Simulation summary

VMn [Pm-3m]
functional: GGA-PBE
remark: doubtful: it includes the strain energy of another functional's geometry
formation energy: -0.30 eV per atom